GGA-PBEsol predicts that Co5PdNi4 (P3m1) has a formation energy of 0.05 eV/atom. GGA-PBE gives C5 Si4 Sn1 (P3m1) a formation energy of 0.06 eV/atom. r²SCAN gives an atomically thin sheet of S1 Se5 Sn3 (R3) (1 layer thick) (remark: doubtful: it includes the strain energy of another functional's geometry) a formation energy of -0.43 eV/atom. optB88-vdW predicts that an atomically thin sheet of Mo2 S1 Te7 W2 (Pm) (1 layer thick) (remark: doubtful: it includes the strain energy of another functional's geometry) has a formation energy of -0.12 eV/atom. PBE+D3 gives Zn4SeS3 (P-43m) a formation energy of -0.84 eV/atom. PBEsol+D3 predicts that wurtzite InSb (P6_3mc) (remark: doubtful: it includes the strain energy of another functional's geometry) has a formation energy of -0.07 eV/atom. Experimentally, InSb (cubic, F-43m) has a formation enthalpy of -30.5 kJ/mol, or -0.158 eV/atom (298 K). MACE-MPA-0 (machine-learned potential) gives Al1 Co1 Cu1 (P3m1) a formation energy of -0.04 eV/atom. LDA predicts that Ge1 Mg2 N4 Si1 (P2_1) has a formation energy of -1.20 eV/atom. LDA predicts that In1 Mn1 O8 V2 (C2/m) has a formation energy of -2.29 eV/atom. GGA-PBEsol gives La1 O4 Sb1 (Pbcn) a formation energy of -2.41 eV/atom. rSCAN gives 3C-SiC (remark: doubtful: it includes the strain energy of another functional's geometry) a formation energy of -0.32 eV/atom. Experimentally, it has a formation enthalpy of -65.3 kJ/mol (β, cubic, 298 K). PBE+D3(BJ) gives an atomically thin sheet of 3R-NbSe2 (1 layer thick) a formation energy of -0.73 eV/atom. PBE+D3(BJ) gives Mo1 Te4 W1 (Pm) a formation energy of -0.16 eV/atom. MACE-MPA-0 (machine-learned potential) gives Sc4CN3 (Pm-3m) a formation energy of -1.49 eV/atom. SevenNet-l3i5 (machine-learned potential) predicts that In5As3Sb2 (Cm) has a formation energy of -0.18 eV/atom. SevenNet-l3i5 (machine-learned potential) predicts that Cu4 Si2 Zr3 (P-62m) has a formation energy of -0.53 eV/atom. PBE+rVV10L predicts that Al1 O6 Sc3 (R3) (remark: doubtful: it includes the strain energy of another functional's geometry) has a formation energy of -3.43 eV/atom. PBE+D3(BJ) gives In3GaSb4 (Amm2) a formation energy of -0.05 eV/atom. PBEsol+D3(BJ) gives an atomically thin sheet of In1 S1 (P6_3/mmc) (1 layer thick) (remark: doubtful: it includes the strain energy of another functional's geometry) a formation energy of -0.51 eV/atom. GGA-PBEsol predicts that Al1 B2 Mn1 V1 (Amm2) has a formation energy of -0.57 eV/atom. PET-MAD-S 1.6 (machine-learned potential) predicts that K8 P5 Sb1 (Amm2) has a formation energy of -0.51 eV/atom. LDA predicts that Pb3 S3 Se2 Sn2 (C2/m) has a formation energy of -0.52 eV/atom. PET-OMAD-S (machine-learned potential) gives a sheet of HfNbS4 (P2/m) (1 layer) (remark: doubtful: it includes the strain energy of another functional's geometry) a formation energy of -1.29 eV/atom. GGA-PBEsol predicts that Cu5 Zn1 (P-3m1) has a formation energy of -0.02 eV/atom. vdW-DF2 predicts that K2TaNbO6 (P4mm) (remark: doubtful: it includes the strain energy of another functional's geometry) has a formation energy of -2.99 eV/atom. r²SCAN gives an atomically thin sheet of In2 Se1 Te1 a formation energy of -0.55 eV/atom. PET-OMat-S (machine-learned potential) predicts that Ga2Al2As3Sb (R3m) has a formation energy of -0.30 eV/atom. LDA predicts that P3 Ru3 Sc2 Zr1 (Amm2) has a formation energy of -1.28 eV/atom. PET-OMAD-S (machine-learned potential) predicts that Hf1 N4 Ti3 (C2/m) has a formation energy of -1.94 eV/atom. GGA-PBEsol predicts that Al3 Ga2 N1 P4 (Cm) has a formation energy of -0.54 eV/atom. MACE-MPA-0 (machine-learned potential) gives Ge2 Ni1 Ru1 (P2_1) a formation energy of -0.27 eV/atom. PBE+D3(BJ) predicts that Nb1 S6 Se2 Ta2 W1 (Pm) has a formation energy of -1.01 eV/atom.